Simulation summary

PBEsol run on antipolar Pbca phase of Hf0.5Zr0.5O2 with Al and Nb substituted on 12.5% and 12.5% of the cation sites, respectively, stress-free, one quasi-random Hf12Zr12Al4Nb4O64 cell (remark: not checked against measurements) finished: calculated band gap (counting any defect levels) = 2.87 eV
DD-PBE0 on HSE06 geometries run on monoclinic HfO2 (space group P21/c), Al on Hf's site, charge 0, spin 1/2, about C1 symmetry, nucleus: Hf with 7 O at 2.03 to 2.29 Å, 2.29 Å from the atom with the most spin (remark: a lower, rearranged state exists) finished: net spin on the atom (in its Voronoi cell) = -0.009 electrons
rev-vdW-DF2 run on reaction Ru(acac)2(CO)2* → Ru(CH3C(O)CC(CH3)O)(acac)(CO)2* + H* on Al-terminated RuAl(100), acac: acetylacetonate finished: C-H distance in the transition state (breaking bond) = 1.55 Å, magnitude of the transition state's imaginary frequency (rigid slab) = 1124 cm-1, net Bader charge on the adsorbate in the transition state = -3.87 e, zero-point correction to the forward barrier = -0.20 eV
r²SCAN on r²SCAN+rVV10 geometries run on freestanding (111)-oriented ZrO2 thin film 5 cation layers thick, cut from the ferroelectric orthorhombic Pca2_1 phase, polar axis c, 1×2 cell, with 3 × (OH⁻ added on the positive face and H⁺ added on the negative face) per 92 Å² cell (remark: not checked against measurements) finished: energy of the crystal that it was cut from relative to the bulk monoclinic (P21/c) phase = 50.0 meV per cation
RPBE-D3//r²SCAN+rVV10 run on Hf(NEtMe)4 adsorbed on bare α-Al2O3(0001), coverage 0.73 per nm², intact (remark: not checked against measurements) finished: adsorption energy (negative if bound) = -5.45 eV
HSE06-D3(BJ)//r²SCAN+rVV10 run on Si(111), with one H on each top Si atom, etch step (*Si)SiHF2 + H2O(g) → *SiH + SiHF2(OH)(g) (H2O breaking the last Si-Si back bond), 1.15 nm² cell (remark: r2SCAN+rVV10 missed its lab check on barriers) finished: activation barrier (from the adsorbed state) = 1.31 eV, transition-state energy (relative to the separated reactants) = 1.11 eV, reverse barrier (from the adsorbed products) = 2.11 eV, overall barrier (largest rise from any state to a later one, desorption included) = 1.31 eV
optB88-vdW//rev-vdW-DF2 run on O2 adsorbed on Rh(111) precovered with 6.0 O per nm², 1.01 nm² cell (remark: the same calculation in rev-vdW-DF2 missed its lab check on clean surfaces) finished: adsorption energy (negative if bound) = -1.36 eV
r²SCAN + spin-orbit coupling + Boltzmann transport with a constant mean free path run on BaMg4Ge3 (space group P4/mmm), r2SCAN structure (remark: the same calculation in r2SCAN missed its lab check; its Fermi surface is small, so slight doping could change this greatly; the mean Hall coefficient's sign depends on the scattering that is assumed) finished: ordinary weak-field Hall coefficient at 295 K (negative if electron-like) (field along a) = 130 ×10⁻¹⁰ m³/C, ordinary weak-field Hall coefficient at 295 K (negative if electron-like) (field along c) = -64.3 ×10⁻¹⁰ m³/C, ordinary weak-field Hall coefficient at 295 K (negative if electron-like) (averaged over directions) = 65.1 ×10⁻¹⁰ m³/C
transition-state theory on r²SCAN+rVV10 run on a-ZrSiO4, reaction Zr-O + H2O → Zr-OH + H-O of one molecule with one Zr-O bond, at one 1.99 Å bond picked as typical, with the attacked Zr bonded to 8 O, and the leaving O to 1 Si and 1 Zr at an angle of 160° to the bond (remark: not checked against measurements; a learned potential made the glass; other bonds change too; may be several orders of magnitude too high; the search is unsure in glasses with a metal; includes the molecule's move from another atom, where it may react more easily; rough, as the saddle's unstable mode wasn't resolved; the attacked bond doesn't fully break; a higher saddle may lie on the way; no tunnelling or back reaction) finished: log10 of the rate constant in s⁻¹ (once the molecule is beside the bond, 25 °C) = -29.7
PBEsol ΔSCF on r²SCAN+rVV10 geometries run on clean, distorted cubic TaN(100) surface, surface Ta atom (bonded to 5 N, and to O of the adsorbate; 0.6 Å below the adsorbate-free surface's top heavy atom; one of 2 alike) beside reacted EtCOOH (split into C3H5O2 (on Ta) and H (on Ta)), coverage 0.65 per nm² (remark: its lab check passed, but had no case like this; the thin slab distorts; the surface is metastable, as it has a lower form; the slab is probably too thin, so it may be 0.4 eV off; its calibration, in a metal, may not carry over; other products may be lower) finished: core-level Ta 4f7/2 binding energy (from the Fermi level, calibrated to one measured line) = 23.76 eV
r²SCAN ΔSCF on r²SCAN+rVV10 geometries run on β-Si3N4(0001) slab terminated by 6.0 NH2 and 6.0 NH per square nanometer of surface, C atom (in C4H8O; bonded to H, O and C, and to N of the surface) of reacted butanal (turned into C4H10NO (with NH2 from the slab, on Si)), coverage 0.67 per nm² (remark: not checked against measurements; other products may be lower) finished: core-level C 1s binding-energy shift (relative to C bonded to H, O and C in gaseous butanal) = -2.20 eV, initial-state part of the C 1s shift (relative to C bonded to H, O and C in gaseous butanal) = -0.51 eV, final-state (screening) part of the C 1s shift (relative to C bonded to H, O and C in gaseous butanal) = -1.69 eV
PBEsol on rescaled r²SCAN geometries run on RuSi (space group Pm-3m), interstitial Cl, most stable site, Cl next to 2 Si and 4 Ru, Cl taken from Cl2 gas (remark: not checked against measurements; the small cell strains the interstitial, raising its energy) finished: solution energy (without zero-point energy) = 8.45 eV, solution energy (with zero-point energy from r2SCAN) = 8.49 eV
r²SCAN+rVV10 run on tetragonal P42/nmc ZrO2 with In and Ta substituting 12.5% and 12.5% of the cations, respectively, stress-free, one quasi-random Zr24In4Ta4O64 cell (remark: not checked against measurements) finished: mean optical permittivity = 5.04
scalar-relativistic MP2 run on isolated system of one neutral selenium atom and one neutral rhodium atom, lowest electronic state found, spin-unrestricted (remark: unlike r2SCAN's) finished: net number of unpaired spins (1.3 Å apart) = 1, net number of unpaired spins (1.4 Å apart) = 1
B2GP-PLYP-D3(BJ)//ωB97X-D3(BJ) run on gaseous RuCl, name: ruthenium monochloride (remark: not checked against measurements; includes a large, rough spin-orbit shift) finished: vertical ionization energy = 8.29 eV, adiabatic ionization energy = 8.18 eV, adiabatic electron affinity = 1.40 eV
PBEsol run on wurtzite GaN alloyed with Sc at 16.7% of the cation sites, (0001) film at 0% biaxial strain, one quasi-random Ga40Sc8N48 cell (remark: not checked against measurements) finished: static permittivity perpendicular to c (at fixed strain) = 10.70, static permittivity along c (at fixed strain) = 12.37
CCSD(T)//ωB97X-D3(BJ) run on the gas-phase dissociative electron attachment e⁻ + BaF → Ba + F⁻ (remark: not checked against measurements) finished: thermochemical threshold energy at 0 K = 2.53 eV
r2SCAN run on lacunar spinel GaNb4S8, r2SCAN structure finished: ballistic conductance per area (across the (001) plane) = 0.180 ×10¹⁵ S/m², ballistic conductance per area (across the (110) plane) = 0.168 ×10¹⁵ S/m², ballistic conductance per area (across the (111) plane) = 0.163 ×10¹⁵ S/m²
CCSD(T)//ωB97X-D3(BJ) run on the gas-phase dissociation α-terpinene → C10H15 (SMILES C[C](C)C1=CC=C(C)CC1) + H, parent molecule: 1-isopropyl-4-methyl-1,3-cyclohexadiene (remark: not checked against measurements) finished: bond dissociation energy at 0 K = 3.36 eV
LDA run on wurtzite ZnO with Na on 8.33% of the cation sites and Ga on 8.33% of the cation sites, stress-free, one quasi-random Zn40Na4Ga4O48 cell (remark: not checked against measurements) finished: electromechanical coupling kt² = 9.5 %
scalar-relativistic MP2 run on isolated system of one neutral lanthanum atom and one neutral hafnium atom, lowest electronic state found, head-on collision, by centre-of-mass energy (remark: not checked against measurements; lacks spin-orbit coupling, which matters here; far from CCSD(T), as second order isn't enough) finished: distance of closest approach (at 1 eV) = 1.992 Å, distance of closest approach (at 3 eV) = 1.910 Å, distance of closest approach (at 10 eV) = 1.741 Å
RPBE//rev-vdW-DF2 run on Mo(N(CH3)2)2(NH3) adsorbed on Mo/N-terminated β-Mo2N(001) (remark: the same calculation in rev-vdW-DF2 missed its lab check) finished: formation energy (against Mo(s), CH4(g), NH3(g) and H2(g)) = 4.20 eV
HSE06 ΔSCF on r²SCAN+rVV10 geometries run on OH-terminated α-cristobalite SiO2(101) bearing 4.9 single Si–OH groups per square nanometer, Si atom (in C2H8NSi; bonded to 2 H and N, and to O of the surface) of the adsorbed product of the step O-SiH(NMe2)2* → O-SiH2(NMe2)* + MeN=CH2 (earlier: SiH(NMe2)3 binds at O-H and loses NMe2 as HNMe2), coverage 0.61 per nm² (remark: its lab check passed, but had no case like this; the product may have lower forms) finished: core-level Si 2p3/2 binding energy (from the vacuum level of the adsorbate-free surface, calibrated to one measured line) = 107.59 eV, core-level Si 2p3/2 binding-energy shift (relative to the substrate's own line) = -1.10 eV
r2SCAN run on Nb2C (space group P-3m1) (remark: the lattice has imaginary phonons at 295 K in one or more functionals) finished: lattice constant a = 3.133 Å, lattice constant c = 4.983 Å [experimental value: a = 3.122, c = 4.964 Å (Mo2C type)]
r²SCAN+rVV10//rev-vdW-DF2 run on SiCl2 on the mixed cobalt/silicon-terminated CoSi (100) surface (remark: the same calculation in rev-vdW-DF2 missed its lab check; the slab's lower magnetic state isn't used) finished: adsorption energy (negative if bound) = -2.89 eV, formation energy (against HCl(g), SiH4(g) and H2(g)) = -2.81 eV
r2SCAN run on Si substituting for Sc at the Σ3 (112)[1-10] symmetric tilt grain boundary in L12 Al3Sc, 1.22 solute atoms per nm² finished: shortest Si-Al distance = 2.80 Å, shortest Si-Sc distance = 2.82 Å, Bader charge of the Si solute = -1.44 e, expansion normal to the boundary, relative to the clean one = 0.01 Å
r²SCAN + spin-orbit coupling + Boltzmann transport with a constant relaxation time run on Ir3Si (space group I4/mcm), r2SCAN structure (remark: the same calculation in r2SCAN missed its lab check on Hall coefficients for a constant mean free path; the mean Hall coefficient's sign depends on the scattering that is assumed) finished: ordinary weak-field Hall coefficient at 295 K (negative if electron-like) (field along a) = -0.458 ×10⁻¹⁰ m³/C, ordinary weak-field Hall coefficient at 295 K (negative if electron-like) (field along c) = -0.212 ×10⁻¹⁰ m³/C, ordinary weak-field Hall coefficient at 295 K (negative if electron-like) (averaged over directions) = -0.376 ×10⁻¹⁰ m³/C
RPBE-D3//r²SCAN+rVV10 run on AlMe2Cl/Ge(100)-(2×1):Cl with one Cl on each dimer atom, coverage 0.78 per nm², intact (remark: not checked against measurements; counts from the monomer, though the vapour can be largely dimers; at best metastable, as a reacted form is lower in r2SCAN+rVV10) finished: adsorption energy (negative if bound) = -0.24 eV
r2SCAN run on an O vacancy holding two H in amorphous In-Ga-Zn oxide (In:Ga:Zn = 4:1:1) (remark: a learned potential made the glass; not checked against measurements; in r2SCAN it would probably ionise first at some sites) finished: standard deviation over sites of the lowest single-hop barrier (charge 0, H moves among the metals) = 0.29 eV
rev-vdW-DF2 run on the reaction CH3CHCH* → CH3CCH* + H* on Al-terminated θ-CuAl2(001) (remark: this method missed its lab check) finished: activation barrier from the adsorbed reactant = 1.07 eV
r²SCAN+rVV10 run on gaseous InF(CH3)2 finished: dimerisation energy (per dimer, negative if bound) = -2.12 eV
scalar-relativistic ωB97M-V run on isolated system of one neutral gallium atom and one neutral indium atom, lowest electronic state found, relative to the separate atoms (remark: not checked against measurements) finished: interaction energy (1.3 Å apart) = 43.71 eV, interaction energy (1.4 Å apart) = 28.27 eV, interaction energy (1.5 Å apart) = 18.35 eV, interaction energy (1.6 Å apart) = 11.85 eV, interaction energy (1.8 Å apart) = 4.595 eV, interaction energy (2 Å apart) = 1.286 eV